First-principles data

| formula | symmetry | system | functional | remark | substitution energy [eV] |
|---|---|---|---|---|---|
| Cs₄HClBr₂ | P2/m | I dopant on a Cl site, substituted fraction x = 1/4 | HSE06 | - | 0.9 |
| TaP | I4₁md | Mo dopant on a Ta site, substituted fraction x = 1/18 | BLYP | doubtful: it includes the strain energy of another functional's geometry | 0.7 |
| HfZrGa₆ | P4/mmm | Sn dopant on a Ga site (next to 8 Ga and 4 Hf), substituted fraction x = 1/24 | r²SCAN | doubtful | 1.2 |
| VCo2NiSi5 | P3m1 | Ge substituting for Si (site 1 of 5), 1 in 20 | SevenNet-l3i5 (machine-learned potential) | - | 0.6 |
| C15 ZrMo₂ | - | Hf dopant on a Zr site, substituted fraction x = 1/8 | PET-OMat-S (machine-learned potential) | - | -0.1 |
| phi-Mn₃Al₁₀ | - | As dopant on an Al site (12-fold site), substituted fraction x = 1/20 | rVV10 | doubtful: it includes the strain energy of another functional's geometry | 1.0 |
| famatinite Cu3SbS4 | I-42m | Ta substituting for Sb, 1 in 4 | SOGGA11 | doubtful: it includes the strain energy of another functional's geometry | -3.0 |
| stishovite (SiO₂) | P4₂/mnm | Zn dopant on a Si site, substituted fraction x = 1/8 | r²SCAN | doubtful | 8.2 |
| cubic inverse perovskite Ca₃GeO | - | Zr dopant on a Ca site, substituted fraction x = 1/21 | HSE06 | doubtful: it includes the strain energy of another functional's geometry | 1.9 |
| Se2Cl | C2/m | Sb substituting for Se (3-fold site), 1 in 24 | LDA | doubtful: it includes the strain energy of another functional's geometry | -0.1 |
| ZnIn₆SiN₈ | P4̄2m | Sn dopant on a Si site, substituted fraction x = 1/4 | PBEsol | - | 2.8 |
| Ba₃Sr₂In₄ | P3̄m1 | Hf dopant on a Sr site, substituted fraction x = 1/8 | r2SCAN+SOC | doubtful: it includes the strain energy of another functional's geometry | 1.8 |
| ZrMnFeP2 | I-4m2 | Sc substituting for Zr, 1 in 5 | PET-MAD-S 1.6 (machine-learned potential) | - | -0.3 |
| MgHgSn₂P₄ | I4̄ | As dopant on a P site, substituted fraction x = 1/16 | r²SCAN | - | 0.0 |
| CuAu-ordered CuInS₂ | P4̄m2 | Mo dopant on an In site, substituted fraction x = 1/8 | r²SCAN | - | 1.7 |
| Ta₄V₂C₃ | P3m1 | Hf dopant on a Ta site (site 3 of 4), substituted fraction x = 1/16 | PET-OMat-S (machine-learned potential) | - | 0.2 |